DFT results

DD-r²SCAN gives the V_Ge–V_O center in rutile GeO₂ (most stable geometry for each charge state) (remark: not checked against measurements) a P_min (q = -2, EF at VBM), lowest principal value of the elastic dipole tensor Pij (P > 0 for expansion) of 2.0 eV, an intermediate principal value of the elastic dipole tensor (positive = expansive) for charge state -2, Fermi level at the VBM of 7.5 eV and a largest principal value of the elastic dipole tensor in charge state -2 with the Fermi level at the VBM (positive for lattice expansion) of 18.0 eV.